vacant O site near the boundary between non-crystalline HfO2 and non-crystalline InGaZn4O7 (layer: amorphous InGaZn4O7, distance from interface 2: 0.9 Å, bonded atoms: 1 Hf + 1 In + 2 Zn) was studied in TASK (remark: one site in one model; the same calculation in HSE06 missed its lab check), where its transition level above valence band of amorphous InGaZn4O7 (+1/0) equals 1.03 eV.
Within HISS, an O vacancy near the interface of amorphous Al2O3 on amorphous InGaZn4O7 (0.2 Å into the amorphous Al2O3 from interface 1, at a site bonded to 1 Al + 1 Ga + 2 Zn) (remark: one site in one model; a nearby site is lower; a lower state of another sort isn't counted; not converged with the cell's size; a lower structure may be missing; the same calculation in HSE06 missed its lab check) is found to have a transition level above valence band of amorphous InGaZn4O7 (+2/0) of 3.15 eV.